First-principles data

In-doped Σ3 (112)[1-10] symmetric tilt grain boundary of fcc Rh, 1 solute atom per 0.71 nm²; r2SCAN (remark: not checked against measurements); free-surface segregation energy, ΔE_seg^FS, relative to substitutional solute in bulk Rh, with the solute where cleavage leaves it (negative = segregation favored) -0.92 eV
P3̅m1 HfS2 with N at 6.2×10²⁰ cm⁻³ on 2.08% of S sites, periodically doped bulk layered solid, neutral dopants, cell held at the pristine r2SCAN+rVV10 size and shape, no spin-orbit interaction; LAK on r2SCAN+rVV10 geometries (remark: not checked against measurements); M_rms·V_cell for dopant scattering of holes (q = 0.58 Å⁻¹, states 0.04 eV from Ev) 28 eV Å³
In-Ga-Zn oxide (amorphous, 2:3:1 metal atomic ratio), O atom (bonded to 1 In and 2 Ga; 3.48 Å from the defect) at an O vacancy (charge 0; the missing O was bonded to 2 In, 1 Ga and 1 Zn; nearest metals Zn at 1.4 Å, In at 1.8 Å, In at 2.3 Å, Ga at 2.7 Å and Ga at 3.8 Å); HSE06 on r2SCAN geometries (remark: such values missed their lab check; a learned potential made the glass); electric quadrupole coupling constant C_Q of the O-17 nucleus 4.11 MHz
Co (P6_3/mmc, no. 194), [-12-10]-oriented step edge on the (10-10) face, vicinal surface: (30-31), unreconstructed, step height: one layer, terrace width: 11.9 Å, terrace termination: short d12, edge termination: 2nd lowest PBEsol energy, min. CN: 6 (Co); LDA on rescaled PBEsol geometries (remark: such dipoles came out smaller than the few measured ones); step-edge dipole p_step per unit cell along the step (positive if the work function drops) 0.203 D